DFT results

| Formula | Space group | Functional | Result |
|---|---|---|---|
| BaHg2 intermetallic | Imma | HSE06 | density of states within about 0.2 eV of the Fermi level 0.618 states/eV per atom |
| InSiS3 | C2/m | PET-MAD-S 1.6+D3(BJ) (machine-learned potential) | volume 21.6 Å³ per atom |